Calculated properties

Formula & Symmetry & System & Functional & Remark & Result \\
\hline
(CH3)2NNH2 on the (110) surface of molybdenum precovered with 4.5 N(CH3)2 species per nm² & - & cell cross-section 1.12 nm^2 & RPBE//rev-vdW-DF2 & the same calculation in rev-vdW-DF2 missed its lab check on clean surfaces; the layer rearranges into a higher form than its reference, and a lower one may exist & ΔE$_{ads}$ (negative for stable adsorption) 1.03 eV; shift in adsorption energy vs. the clean surface (positive if weaker) 1.65 eV \\
HfSiO$_4$ & I4$_1$/amd & Ti diffusing interstitially, path: the lowest for long-range travel along one line, charge +4 & DFT-PBEsol & depends on the cell's size; a rival form or path lies close; not checked against measurements & lowest principal value of the elastic dipole difference, saddle point minus orientation-averaged ground state (positive = expansive) -4.6 eV; second-largest eigenvalue of the migration dipole tensor P$_{sad}$ − ⟨P$_{gs}$⟩, ground state averaged over its orientations, positive sign for dilation -4.0 eV; highest principal value of the activation elastic dipole tensor (saddle point minus orientation-averaged ground state, positive for expansion) 8.6 eV \\
bare Ni(111) & - & ordered monolayer of the alcohol C4H10O (R-OH → RO* + ½ H2, R = butyl), 5.5 molecules per nm², 2 per cell & rev-vdW-DF2 & this kind of calculation missed its lab check & monolayer thickness (top atom of the uncoated surface to top atom of the molecules, excluding H) 6.1 Å \\
3C-SiC & F-43m & B on C's site next to B on Si's site, 3C polytype, charge -1, C3v symmetry, atom: the defect's B nearest to Si, with 3 Si and 1 B as neighbours & DFT (r2SCAN) & - & on-site IFC along the stiffest principal axis (rest of the lattice fixed) 24.3 eV/Å²; self-force constant along the middle principal axis with the rest of the lattice frozen 24.3 eV/Å²; smallest eigenvalue of the on-site force-constant matrix with all other atoms held fixed 11.8 eV/Å² \\
TiB$_2$ & P6/mmm & Fe replacing Ti, rich limits from the elemental reference phases or the onset of spontaneous vacancy formation, neglecting secondary compound phases & RPBE on r²SCAN geometries & not checked against measurements; may not be converged with the cell's size & defect formation energy of dissolved Fe, Ti-rich chemical potentials, bulk Fe reference 3.50 eV; defect formation energy of dissolved Fe, B-rich chemical potentials, bulk Fe reference 0.39 eV \\
amorphous In-Ga oxide (In:Ga = 1:5) & - & Ga atom (neighbours O at 1.88, 1.91, 1.94, 1.95 and 2.04 Å; nearest metal Ga at 3.13 Å), defect-free, quenched sample 3 & LAK ΔSCF on r²SCAN geometries & not checked against measurements; a learned potential made the glass & Ga 2p core-level binding energy shift relative to the Ga average in the defect-free film -0.01 eV \\
hydrogen-terminated germanium (111) with one hydrogen atom on every surface atom & - & band of the bend of GeH bonded to three Ge (10 modes per cell) at the reacting site before the step Ge-H* + MoO2Cl2 → Ge-MoO2Cl* + HCl, 1.2 nm² surface cell & rev-vdW-DF2 & not checked against measurements & out-of-plane IR intensity per cell 0.0 km/mol \\
Ru/o-Hf$_{0.5}$Zr$_{0.5}$O$_2$/Ru stack in short circuit ((111)-oriented Pca2_1 film, (0001)-oriented metal) & - & 6 cation planes thick, ordered alloy, hcp Ru strained to fit the film, single domain, polarization counted from cubic fluorite, with Ga in place of all the outermost cations and 1/2 O removed for each outermost cation at its top interface, polarized toward the top interface & PBEsol on r²SCAN+rVV10 geometries & not checked against measurements; an interface reacted & top-interface CBO shift from the stoichiometric-interface value 0.63 eV \\
strontium and niobium co-doped o-Hf$_{0.5}$Zr$_{0.5}$O$_2$ (Pbcn), dopant contents 6.25% Sr and 12.5% Nb of cation sites & - & zero stress, one Hf$_{13}$Zr$_{13}$Nb$_4$Sr$_2$O$_{64}$ special quasirandom structure (SQS) & DFT (r2SCAN) & not checked against measurements & shortest lattice parameter of the pseudocubic cell 4.981 Å; middle pseudocubic lattice parameter 5.219 Å; pseudocubic long-axis length 5.675 Å \\
(10-14) surface of NiCl$_2$ & - & reaction Ni* + Cl* + Hacnac(g) → Ni(acnac)* + HCl(g) (acnac = 4-iminopent-2-en-2-olate) at a top Ni atom (originally bonded to 5 Cl), 1.44 nm² supercell & HSE06-D3(BJ)//r²SCAN+rVV10 & not checked against measurements & energy change on ligand uptake 0.23 eV \\
wurtzite AlN & - & O–Ga defect pair (O$_{N}$–Ga$_{Al}$), charge 0, spin 1/2, about Cs symmetry, nucleus: O with 3 Al at 1.81 to 1.83 Å, part of the defect, 2.51 Å from the atom with the most spin & r²SCAN on HSE06 geometries & this charge is never the stable one & ¹⁷O C$_Q$ 3.01 MHz; Voronoi spin population of the atom 0.153 electrons \\
amorphous gallium zinc oxide with an atomic Ga:Zn ratio of 5:1 & - & O atom (of a hydroxyl; neighbours Ga at 1.92 Å (which has 5 O), Ga at 1.95 Å (4 O); H at 0.989 Å; 0.99 Å from the defect) at interstitial H (charge +1; as a hydroxyl; nearest metals Ga at 2.4 Å, Ga at 2.4 Å, Ga at 2.4 Å, Ga at 2.5 Å and Ga at 2.9 Å), broadened by 1 eV, energy scale aligned to the experimental peak of ZnO & r²SCAN with half a core hole & such values missed their lab check; a learned potential made the glass & leading-edge position of the O K-edge XAS at σ$_{abs}$ = 0.25 Mb 534.45 eV; intensity-weighted mean energy of the O K-edge absorption (528–548 eV) 540.44 eV; O K-edge XAS peak position (1st of 2 peaks) 536.1 eV; O K-edge photoabsorption peak location (no. 2 of 2) 540.1 eV \\
zincblende CdTe & F-43m & H–Cl defect pair (H$_{i}$–Cl$_{Te}$), charge 0, Cs symmetry, atom: the defect's H, with 2 Cd as neighbours & DFT (r2SCAN) & - & on-site IFC along the stiffest principal axis (rest of the lattice fixed) 7.64 eV/Å²; self-force constant along the middle principal axis with the rest of the lattice frozen 1.48 eV/Å²; smallest eigenvalue of the on-site force-constant matrix with all other atoms held fixed 0.73 eV/Å²; decrease in harmonic zero-point energy on replacing hydrogen with deuterium 45 meV \\
reaction SiH3CH3* → CH3* + SiH3* on Si-terminated MnP-type RhSi(011) (axes b < a < c) precovered with 4.4 PF3 per nm² & - & supercell area of 1.58 nm² & RPBE//rev-vdW-DF2 & only an estimate, as no saddle converged; the reactant is unbound in this method, so this means little & forward activation barrier from the adsorbed reactant 3.06 eV \\
AuAl$_2$ & Fm-3m & Sc replacing Au, rich limits from the elemental reference phases or the onset of spontaneous vacancy formation, neglecting secondary compound phases & DFT (r2SCAN) & not checked against measurements & defect formation energy of dissolved Sc, Au-rich chemical potentials, bulk Sc reference 3.10 eV; defect formation energy of dissolved Sc, Al-rich chemical potentials, bulk Sc reference 1.64 eV \\
amorphous indium gallium zinc oxide with an atomic ratio of In:Ga:Zn = 3:1:1 & - & In atom (bonded to 5 O; to 6 O without the defect; 3.01 Å from the defect) at an O vacancy with one H 3.9 Å away (charge +1; as H on metal; the missing O was bonded to 1 In and 3 Zn; the metals nearest to the vacant site are Zn at 2.0 Å, Zn at 2.1 Å, Zn at 2.4 Å, In at 2.5 Å and In at 3.0 Å) & DFT (r2SCAN) & such values missed their lab check, which had only other elements; a learned potential made the glass; the sign means little, as η is near 1 & ¹¹⁵In quadrupolar coupling constant C_Q -234 MHz; quadrupolar asymmetry parameter η$_Q$ 0.95 \\
Pca2_1 ZrO$_2$:(Al,Si) with 6.25% Al and 3.12% Si on the cation sublattice and 1.56% charge-compensating V_O on the O sublattice & - & zero external stress, single Zr$_{29}$Al$_2$SiO$_{63}$ SQS cell, lowest-lying free (unconstrained) switching path found, 32-f.u. cell & r²SCAN+rVV10 & not checked against measurements; the polar phase is strongly distorted & transition-state energy for polarization switching, relative to the initial polar state 74.0 meV per formula unit \\
gas-phase dissociative ionization e⁻ + Ga(OH)(Me-amd)2 → Ga(Me-amd)2 + OH⁺ + 2 e⁻ & - & Me-amd: N,N'-dimethylacetamidinato & r²SCAN-D4//ωB97X-D3(BJ) & not checked against measurements & thermochemical threshold E$_{th}$(0 K) 17.42 eV \\
Zn/NiAl(110) (single adatom, bare surface) & - & - & r²SCAN+rVV10 & - & d(ad–Ni), shortest, most stable site 2.34 Å; adatom height at the lowest-energy site, relative to the outermost atom of the clean surface 1.66 Å; Bader charge at the most stable site 0.00 e; absolute value of the Hirshfeld-projected spin moment on the adatom, most stable site 0.00 μB \\
hydroxylated α-cristobalite SiO$_2$(101) (single silanols, 4.9 OH/nm²) & - & band of the C-H stretch of CH2 bonded to two C (mixed with the symmetric C-H stretch of CH2 bonded to two C; one mode per cell) at the reacting site after the step O-H* + Ir(MeCp)(chd) → O-Ir(chd)* + MeCpH (chd = 1,3-cyclohexadiene), 1.6 nm² surface cell & r²SCAN+rVV10 & such values missed their lab check in r2SCAN+rVV10; the product may have lower forms & harmonic frequency ω 3013 cm-1; anharmonicity-corrected wavenumber (Morse model) 2882 cm-1; harmonic band position after H → D exchange 2197 cm-1 \\
ML SnS$_2$/ML Al$_2$Se$_3$ vdW heterostructure (Al$_2$Se$_3$ in the polar α-In$_2$Se$_3$ phase) & - & 1×1 overlayer on a 1×1 polar substrate strained to fit, tetrahedral side up, substrate P↑ (toward SnS$_2$) & HSE06 on r²SCAN+rVV10 geometries & not checked against measurements; rough, as the gap is nearly or fully closed; a negative gap means that bands overlap & computed band gap -0.01 eV \\
water-solvated SiF$_3$-SiH$_2$OH & - & before reaction begins at the bond denoted by the dash & B3LYP-D4/C-PCM & - & Si–Si distance to the leaving group 2.350 Å \\
wurtzite GaN & P6$_3$mc & F–P defect pair (F$_{i}$–P$_{N}$), charge +1, Cs symmetry, local vibrational mode: the 2nd highest of 4, mainly a stretch of Ga-P, in a phonon gap & PBEsol at r²SCAN's lattice & its lab check passed, but had no case like this & harmonic frequency ω 472 cm-1 \\
RuAl & Pm-3m & [210] tensile deformation with full transverse and shear relaxation & DFT (r2SCAN) & past the first instability in r2SCAN & [001] lateral strain at a longitudinal tensile strain of 17.5% -4.2 %; [001] lateral strain at a longitudinal tensile strain of 19.1% -4.6 %; [001] lateral strain at a longitudinal tensile strain of 19.7% -4.7 %; [001] lateral strain at a longitudinal tensile strain of 20% -4.8 %; [001] lateral strain at a longitudinal tensile strain of 20.6% -5.2 %; [001] lateral strain at a longitudinal tensile strain of 21.2% -6.7 % \\
Si diffusion in bulk Ru & - & - & DFT (r2SCAN) & this method missed its lab check & E$_m$(Si_Ru–V_Ru) 1.79 eV \\
gas-phase protolysis of cyclopentadienylindium(I) with HBr to InBr + CpH & - & - & transition-state theory with Eckart tunneling on ωB97M-V//ωB97X-D3(BJ) & this method missed its lab check on rates & log10 k at 100 °C (high-pressure limit, k in cm³ molecule⁻¹ s⁻¹) -18.3; log10 k at 200 °C (high-pressure limit, k in cm³ molecule⁻¹ s⁻¹) -17.2; log10 k at 300 °C (high-pressure limit, k in cm³ molecule⁻¹ s⁻¹) -16.4; log10 k at 400 °C (high-pressure limit, k in cm³ molecule⁻¹ s⁻¹) -15.8 \\
N on O's site in amorphous In-Zn oxide (In:Zn = 5:1) & - & at an O site originally bonded to In at 2.05 Å, In at 2.09 Å, In at 2.09 Å & HISS & a learned potential made the glass; not checked against measurements, and a related check on crystals missed; a single hole may be bound too weakly; one site in one model; may include the glass's own relaxation; includes a lasting rearrangement of the glass & trap depth E$_c$ − E$_t$ (0/+) 0.71 eV; trap depth E$_c$ − E$_t$ (−/0) 0.95 eV; trap level E$_t$ − E$_v$ (0/+) 1.92 eV; trap level E$_t$ − E$_v$ (−/0) 1.68 eV \\
tetragonal P42/nmc ZrO$_2$ with La substituting 6.25% of the cation sites and charge-compensating vacancies on 1.56% of the O sites & - & in-plane cell vectors of the polar phase's (001) plane scaled by 0% biaxial strain, own orientation of lowest energy, one special quasi-random Zr$_{30}$La$_2$O$_{63}$ cell & DFT-PBEsol & the same calculation in r2SCAN+rVV10 missed its lab check & total energy relative to the ferroelectric orthorhombic (Pca2_1) film 6.4 meV per formula unit \\
fcc Cu Σ13 (431)[-111] symmetric tilt GB with Ru at the boundary & - & on Cu sites, solute coverage 1.02 atoms/nm² & LDA + Landauer transport & the same calculation in r2SCAN missed its lab check on pure metals' clean boundaries; what a magnetic solute adds depends strongly on the functional; the functionals differ on the solute's moment; may not be converged; its magnetic state is unsure & impurity-induced excess boundary resistance (resistance × area) 0.163 fΩ m²; area-normalized resistance 0.300 fΩ m²; mean electron reflection probability 25.8 %; area-normalized Landauer conductance 0.8601 ×10¹⁵ S/m² \\
monoclinic HfO2 & P21/c & Ag on Hf's site, charge +1 & DFT (r2SCAN) & - & ⟨q$_{Bader}$⟩ over 3 Hf atoms at 3.4 Å from the defect centre 2.65 e; Bader charge on a single O atom at 3.4 Å from the defect centre -1.29 e; ⟨q$_{Bader}$⟩ over 2 Hf atoms at 3.6 Å from the defect centre 2.66 e; Bader charge on a single O atom at 3.6 Å from the defect centre -1.29 e; Bader charge on a single O atom at 4.3 Å from the defect centre -1.31 e \\
rutile GeO2 & P42/mnm & Tc on Ge's site, charge +1, spin 1, about C2h symmetry, nucleus: Ge with 6 O at 1.85 to 1.91 Å, 2.93 Å from the atom with the most spin, mean of 2 alike & PBEsol on HSE06 geometries & the ground state is unsure & ⁷³Ge quadrupolar coupling constant 13.8 MHz; Voronoi spin population of the atom 0.017 electrons \\
the reaction HCOOH* → HCO* + OH* on Rh(111) precovered with 1.9 acac per nm² & - & 1.57 nm² cell, acac: acetylacetonate & rev-vdW-DF2 & this method missed its lab check on clean surfaces' barriers; the clean surface's value is doubtful; the clean surface's cell may differ in width & ΔE$_a$,app (covered − clean), with gas-phase reference states -0.21 eV \\